DFT results

Task: estimate the DFT (LDA) result for the monoclinic P21/c polymorph of ZrO2 doped with aluminum (12.5% of metal sites, each cation plane normal to the polar phase's b axis filled before the adjacent one is started) and compensated by oxygen vacancies (3.12% of oxygen sites) (fully relaxed Zr28Al4O62 supercell) (remark: not checked against measurements).
Answer: ⟨ε∞⟩ 4.98

Q: What does rev-vdW-DF2 give for the band of the antisymmetric Si-O stretch of O bonded to C and Si (mixed with the skeletal bend at Si bonded to C, two O and Si; one mode per cell) at the reacting site after the step Si-H* + Si(nPr)(OMe)3 → Si-Si(nPr)(OMe)2* + MeOH on (2×1)-reconstructed Si(100) surface with each dimer atom capped by a single H (cell area 1.2 nm²) (remark: the product may have lower forms)?
A: The average bond length for the stretching mode is 1.663 angstrom.

Task: estimate the ωB97M-V//ωB97X-D3(BJ) result for the dissociation of Se(CF3)Cl⁻ into Se(CF3)⁻ and Cl in the gas phase (remark: not checked against measurements).
Answer: dissociation energy at 0 K 1.75 eV

Task: estimate the ωB97M-V//ωB97X-D3(BJ) result for the gas-phase dissociation Ru(allyl)I(CO)⁺ → Ru(allyl)I⁺ + CO (remark: not checked against measurements; far from the other functionals; a ground state's spin is unsure).
Answer: dissociation energy at 0 K 1.63 eV

Task: estimate the one-shot HSE06 on r2SCAN+rVV10 orbitals and geometries result for a vacuum-separated HfO2 (101) slab containing 12 cation planes and constructed from the non-centrosymmetric orthorhombic structure (space group Pca2_1) (spontaneous polarization along c, (1×2) supercell, 1 O²⁻/73 Å² shifted from the − face to the + face) (remark: not checked against measurements; the k-mesh can miss a band edge).
Answer: electron affinity E_vac − EC (bulk EC, surface with positive bound polarization charge) 1.85 eV and bulk-referenced electron affinity (negative polarization face) 1.03 eV

Q: What does r2SCAN + Boltzmann transport give for Mo(110) (A2, bcc) with a thin melt-quenched TiN cap (45×10¹⁸ atoms/m² layer, arithmetic mean of 2 samples, lateral supercell area 112 Å²) (remark: this method missed its lab check; a learned potential made the layer; so thin a layer can crystallize, which makes the result depend on the cell)?
A: The 1 − p, with p the Fuchs specularity parameter (0 for specular reflection) is 0.737, the current-direction-averaged slope of film resistivity versus inverse thickness per surface, thick-film limit is 7.77 μΩ cm nm, the surface-scattering contribution to the resistivity–thickness product per surface, thick-film limit, current along [001] is 8.96 μΩ cm nm and the surface-scattering contribution to the resistivity–thickness product per surface, thick-film limit, current along [1-10] is 6.58 μΩ cm nm.

Task: estimate the r2SCAN+rVV10 result for the reaction [C5H5N]* + Ru(PhEt)(Et-chd) → [C5H5N]Ru(PhEt)* + Et-chd (Ru(PhEt)(Et-chd) = (1-ethyl-1,4-cyclohexadiene)(ethylbenzene)ruthenium) at a full inhibitor layer of pyridine (bound by pyridine → pyridine*; 2.5 per nm²), less one molecule per cell, on bare Ru(0001) (1.57 nm² cell) (remark: not checked against measurements; from a constrained structure, not a true saddle).
Answer: apparent barrier (transition state vs. separated reactants) 0.73 eV and transition-state energy relative to the adsorbed state 2.42 eV

Q: What does binary-encounter-Bethe (BEB) theory on Hartree-Fock orbitals with an ωB97M-V threshold give for gaseous Ni(CO)(N2) (name: carbonyl(dinitrogen)nickel) (remark: not checked against measurements; its ionization threshold is unsure; Hartree-Fock's electronic state may differ from DFT's)?
A: The peak electron-impact TICS is 8.80 Å² and the position of the maximum in the electron ionisation cross-section is 110 eV.

Q: What does ωB97M-V/SMD//B3LYP-D4 give for the cleavage of the Si-N bond in Si(NH2)3-NHSiH3 (Si3N4 cluster model) by aqueous HF in the presence of HCl (explicit solvation by 3 extra waters, 1 molar etchant in preassociated form, associative channel) (remark: this method missed its lab check)?
A: The E_elec(PC) rel. to isolated reactants is -239.7 kJ mol⁻¹.

Task: estimate the r2SCAN+rVV10 result for α-Al2O3(0001) following HBr adsorption on the bare surface to θ = 2.9 nm⁻² (1.37 nm² surface cell) (remark: from a provisional projection).
Answer: mean ICOHP for Br-Al pairs where the added Br binds to 1 Al -7.34 eV and avg. Br-Al bond order from ICOBI, added Br on 1 Al 0.96

Task: estimate the DFT (LDA) result for wurtzite Zn0.67Mg0.33O doped with Al (4.17% of cation sites), charge-compensated by cation vacancies (2.08% of cation sites) (zero stress, one Zn29Mg16Al2O48 special quasirandom structure (SQS), single-domain) (remark: the same calculation in r2SCAN+rVV10 missed its lab check).
Answer: piezoelectric charge coefficient (d33) 16.2 pm/V, piezoelectric charge coefficient (d31) -7.3 pm/V, piezoelectric charge coefficient (d15) -11.6 pm/V and piezoelectric strain coefficient d33,f of a laterally clamped film, along c 7.93 pm/V

Task: estimate the HSE06 on r2SCAN geometries result for a Ga atom (neighbours O at 1.85, 1.91 and 1.92 Å; nearest metal Ga at 2.91 Å; 1.83 Å from the defect) with the most spin in its sphere at an O vacancy (charge +1; the missing O was bonded to 1 Ga and 3 Zn; nearest metals Ga at 1.8 Å, Zn at 2.1 Å, Zn at 2.7 Å, Ga at 2.8 Å and Zn at 3.1 Å) in amorphous Ga-Zn oxide (Ga:Zn = 1:1) (remark: not checked against measurements; a learned potential made the glass; this method's Ga and In couplings were 30 to 70% too small in two measured radicals; the isotropic part lacks core polarization; this form is never the stable one in HSE06).
Answer: Ga-69 isotropic HFCC 2975 MHz, ⁶⁹Ga principal HFCC (smallest in magnitude) 2893 MHz, gallium-69 principal hyperfine parameter A of intermediate magnitude 2895 MHz and ⁶⁹Ga HFC tensor principal value of greatest magnitude 3137 MHz

Q: What does r2SCAN on r2SCAN+rVV10 geometries give for an N atom (bonded to 2 H and C, and to Al of the surface) of intact adsorbed aniline on bare NiAl(110) (coverage 1.08 per nm²)?
A: The ground-state QTAIM charge of N is -1.39 e, the Bader charge on N in the core-hole state, including the charge of the hole is -1.40 e and the adsorbate's uptake of Bader electrons in response to core ionisation (overstates the charge transfer) is 0.38.

Task: estimate the r2SCAN on r2SCAN+rVV10 geometries result for one Ne atom in amorphous phase of Si3N4 (guest in the most stable position of one cell, its centre 2.69 Å from the nearest atom of the empty glass, nearest guest–host pair Ne–N at 2.72 Å) (remark: not checked against measurements; a learned potential made the glass).
Answer: insertion energy (from the gas phase, negative when bound) 0.22 eV

Q: What does HSE06 on r2SCAN geometries give for an O atom (bonded to 1 Ga and 2 Zn; to 1 In, 1 Ga and 2 Zn without the defect; 3.21 Å from the defect) at interstitial H (charge -1; as a hydroxyl; nearest metals Zn at 2.6 Å, In at 2.8 Å, In at 2.8 Å, Zn at 2.9 Å and Zn at 3.1 Å) in reduced-density amorphous InGaZnO4 (ρ = 4.75 g cm⁻³) (remark: such values missed their lab check; a learned potential made the glass; it may ionize in a larger cell; metals trap two of the electrons, and in HSE06 such forms are almost never as stable as charge +1)?
A: The ¹⁷O QCC (C_Q) is 5.05 MHz.

Task: estimate the rev-vdW-DF2 result for W((CH3)3CN)2(N(CH3)2)2 adsorbed on Si-terminated tetragonal WSi2(112).
Answer: ΔZPVE on adsorption 0.18 eV, q_Bader(ads) -0.57 e, Δφ on adsorption at 1.66 nm² per adsorbate -1.34 eV and maximum harmonic vibrational wavenumber of the adsorbate 3055 cm⁻¹